Q: What does DFT (r2SCAN) give for the (11-20) face of rhombohedral AlCu2Ni [No. 160] (5.2-Å-thick slab)?
A: The work function is 4.25 eV.

Q: What does DFT (r2SCAN) give for the (110) surface of WAg [Cmme] (10.3 Å film)?
A: The surface energy is 2.00 J/m².

Task: estimate the hybrid DFT (HSE06) result for the (100) face of tetragonal LaPt2Zn2 [No. 139] (8.0-Å-thick slab).
Answer: calculated band gap 0.00 eV

Q: What does rVV10 give for monoclinic NbSe6Te2W3 [No. 6]?
A: The density of states within about 0.4 eV of the Fermi level is 0.342 states/eV per atom.

Task: estimate the MACE-MPA-0 (machine-learned potential) result for a neutral Cu-on-Al antisite (site 3 of 3) in CuAl5 [P-3m1] (24-atom cell, Cu-rich).
Answer: formation energy -0.11 eV

Q: What does DFT (r2SCAN) give for a neutral As monovacancy (site 1 of 2) in triclinic As2Nb5P4Ta [No. 1] (48-site supercell, all Δμ = 0 relative to the elemental phases)?
A: The formation energy is 3.99 eV.

Task: estimate the MACE-MPA-0 (machine-learned potential) result for Ni12ZnGe3 [Im-3m].
Answer: formation energy -0.25 eV per atom

Task: estimate the rVV10 result for Sb substituting for V in 1T-VS2 [P-3m1] (1 in 9).
Answer: density of states within about 0.4 eV of the Fermi level 0.610 states/eV per atom, spin polarisation near the Fermi level 9.55 %, net spin moment of the cell 0.975 μB and largest spin moment on one atom 0.383 μB

Q: What does hybrid DFT (HSE06) give for the (110) face of chalcopyrite CuGaTe2 (6.4-Å-thick slab)?
A: The calculated smallest direct gap is 1.228 eV.
As measured, bulk CuGaTe2 (chalcopyrite, I-42d) has a band gap of 1.23 eV.

Task: estimate the DFT (r2SCAN) result for the (110) face of tetragonal MgSc2Zn [No. 123] (9.4-Å-thick slab).
Answer: work function 3.71 eV

Q: What does mBEEF give for a (001) surface slab of AlBiO3 (around 10 Å in thickness, indices relative to the ordered structure's axes, outermost Bi exchanged for La)?
A: The calculated smallest direct gap is 3.587 eV.

Q: What does r²SCAN+rVV10 give for the (010) face of monoclinic AlAs2In3N2 [No. 8] (7.3-Å-thick slab) (remark: doubtful: it includes the strain energy of another functional's geometry)?
A: The surface energy is 0.55 J/m².

Task: estimate the PET-OMat-S (machine-learned potential) result for the (11-20) surface of SrPdSb [P-6m2] (4.5 Å film).
Answer: surface energy 0.68 J/m²

Task: estimate the DFT (r2SCAN) result for Cd on the In site (6-fold site) in orthorhombic InSe [No. 59] (sublattice concentration 1/12).
Answer: substitution energy 0.06 eV

Task: estimate the DFT-PBEsol result for hexagonal Ga3Ge2Sc3Zn [No. 189].
Answer: formation energy -0.60 eV per atom

Task: estimate the BEEF-vdW result for the (101) surface of IrCo4Al5 [P4/mmm] (11.2 Å film).
Answer: magnetic moment 0.20 μB per atom

Q: What does hybrid DFT (HSE06) give for the (010) face of orthorhombic Ni2P3V4 [No. 38] (15.7-Å-thick slab)?
A: The density of states within about 0.2 eV of the Fermi level is 0.366 states/eV per atom.

Task: estimate the DFT (r2SCAN) result for the (10-10) face of hexagonal AlCaCu2 [No. 194] (3.6-Å-thick slab).
Answer: mean distance to the nearest neighbour 2.538 Å, distance between the film's outermost nuclei 3.015 Å and shortest distance between two atoms 2.476 Å

Q: What does MS0 give for a neutral Si-on-Ge antisite (site 2 of 2) in orthorhombic CGe3Si4 [No. 25] (32-site supercell, all Δμ = 0 relative to the elemental phases) (remark: doubtful: it includes the strain energy of another functional's geometry)?
A: The formation energy is -0.05 eV.

Task: estimate the TASK result for Hg on the Ga site in TlSe-type GaInSe2 (sublattice concentration 1/8).
Answer: density of states within about 0.4 eV of the Fermi level 0.200 states/eV per atom

Q: What does hybrid DFT (HSE06) give for the (100) face of tetragonal Fe7Si [No. 139] (7.9-Å-thick slab)?
A: The magnetic moment is 2.41 μB per atom.

Task: estimate the hybrid DFT (HSE06) result for a neutral Ir-on-Ga antisite in tetragonal GaIr2Zn2 [No. 127] (30-site supercell, all Δμ = 0 relative to the elemental phases) (remark: doubtful: it includes the strain energy of another functional's geometry).
Answer: formation energy 2.62 eV

Task: estimate the DFT (r2SCAN) result for the (110) face of tetragonal Mg4Rh5Zn [No. 123] (4.3-Å-thick slab).
Answer: work function 4.01 eV

Task: estimate the MACE-MPA-0 (machine-learned potential) result for Co on the Pt site (site 4 of 4) in monoclinic La7Pt4Ru [No. 8] (sublattice concentration 1/12).
Answer: substitution energy 2.30 eV